Simulation summary

Crystal, Symmetry, Functional, CBM effective mass [m₀]
lithium tetrahydridoberyllate (Li2BeH4), "I-42m, #121", r2SCAN meta-GGA, 0.52
WMoTe2Se2, "P3m1, #156", r2SCAN+rVV10, 0.71
Li4MnVW2O12, "P1, #1", r2SCAN+U, 0.89
RbK2YF6, P21/c, r2SCAN meta-GGA, 0.59